{"compound": "orthorhombic O4SnZr", "space_group": "Cmmm, no. 65", "system": "at 2 GPa", "method": "HISS", "volume [Å^3/atom]": 12}
{"compound": "Cs2AgBiBr6", "space_group": "Fm-3m", "method": "SevenNet-l3i5 (machine-learned potential)", "volume [Å^3/atom]": 38}
{"compound": "orthorhombic CdCs2La2Te6Zn", "space_group": "Amm2, no. 38", "method": "r2SCAN+SOC", "volume [Å^3/atom]": 40}
{"compound": "tetragonal Ag2Ga2La", "space_group": "I4/mmm, no. 139", "method": "rev-vdW-DF2", "volume [Å^3/atom]": 21}
{"compound": "rhombohedral MgO6SiY2", "space_group": "R-3, no. 148", "method": "PBEsol", "volume [Å^3/atom]": 10}
{"compound": "monoclinic Nb4S7Se", "space_group": "Cm, no. 8", "method": "r2SCAN+D3(BJ)", "volume [Å^3/atom]": 20}
{"compound": "ReAlSn", "space_group": "I4mm", "method": "WC", "volume [Å^3/atom]": 16}
{"compound": "rhombohedral Ge5Pb3", "space_group": "R3m, no. 160", "method": "PET-MAD-S 1.6 (machine-learned potential)", "volume [Å^3/atom]": 29}